Simulation summary

At the r2SCAN meta-GGA level, amorphous InGaZnO4 containing an Cl_i defect (charge -1, as a chloride ion, with Cl bonded to In at 2.47 Å, In at 2.68 Å, Zn at 2.70 Å, In at 2.82 Å) (remark: a learned potential made the glass) shows a highest local vibrational mode frequency of the defect (harmonic, frozen host) of 283 1/cm and a q_Bader of that Cl of -0.66 e.